Calculated properties

r2SCAN gives CuAlS2 (P-4m2) a modulus of rigidity (Hill average) of 38.17 GPa, a VRH-averaged elastic modulus E of 100.4 GPa, an elastic stiffness c11 of 160.3 GPa, an elastic stiffness c12 of 45.48 GPa and an elastic stiffness c13 of 72.15 GPa. MACE-MPA-0 (machine-learned potential) predicts that Co₃Pt₆Cu₂Ni (C2/m) has a modulus of rigidity (Hill average) of 88.07 GPa, a VRH-averaged elastic modulus E of 233.1 GPa, a maximum zone-centre phonon frequency ω_max of the modelled cell of 225.4 cm⁻¹, a mixing enthalpy with respect to R-3m CoPt₂Cu and R-3m CoPt₂Ni of 8.195 meV/atom, a polycrystalline Poisson's ratio ν (Hill average) of 0.323 and a longitudinal acoustic velocity (polycrystalline average) of 4.688 km s⁻¹. PBEsol gives AuGaTe₂ (I-42d) a modulus of rigidity (Hill average) of 20.45 GPa, a VRH-averaged elastic modulus E of 54.58 GPa, an elastic stiffness c11 of 72.95 GPa, an elastic stiffness c12 of 47.06 GPa, an elastic stiffness c13 of 46.18 GPa and an elastic stiffness c33 of 69.62 GPa. MACE-MPA-0 (machine-learned potential) predicts that Zr₂Pd₃Ag (P4mm) has a modulus of rigidity (Hill average) of 49.15 GPa, a VRH-averaged elastic modulus E of 132.1 GPa, an elastic stiffness c11 of 168.9 GPa, an elastic stiffness c12 of 135.8 GPa, an elastic stiffness c13 of 104.3 GPa and an elastic stiffness c33 of 253.0 GPa. PET-OMAD-S (machine-learned potential) gives Ag₂AsPN₄ (I-4) a modulus of rigidity (Hill average) of 55.82 GPa, a VRH-averaged elastic modulus E of 150.2 GPa, a maximum zone-centre phonon frequency ω_max of the modelled cell of 908.0 cm⁻¹, a polycrystalline Poisson's ratio ν (Hill average) of 0.345, a longitudinal acoustic velocity (polycrystalline average) of 5.979 km s⁻¹ and an isotropic aggregate VS of 2.904 km s⁻¹. PET-OMat-S (machine-learned potential) predicts that BaLaCu₄ (P6/mmm) has a modulus of rigidity (Hill average) of 16.64 GPa, a VRH-averaged elastic modulus E of 44.89 GPa, an elastic stiffness c11 of 77.38 GPa, an elastic stiffness c12 of 49.80 GPa, an elastic stiffness c13 of 32.96 GPa and an elastic stiffness c33 of 65.69 GPa. PET-MAD-S 1.6 (machine-learned potential) gives Ra2HgSeO6 (Fm-3m) a modulus of rigidity (Hill average) of 43.02 GPa, a VRH-averaged elastic modulus E of 112.4 GPa, an elastic stiffness c11 of 149.1 GPa, an elastic stiffness c12 of 70.74 GPa, an elastic stiffness c44 of 45.80 GPa and a polycrystalline Poisson's ratio ν (Hill average) of 0.306. PET-OMat-S (machine-learned potential) predicts that CaIrAl₃ (I4mm) has a modulus of rigidity (Hill average) of 26.01 GPa, a VRH-averaged elastic modulus E of 70.21 GPa, an elastic stiffness c11 of 101.0 GPa, an elastic stiffness c12 of 55.54 GPa, an elastic stiffness c13 of 68.67 GPa and an elastic stiffness c33 of 123.0 GPa.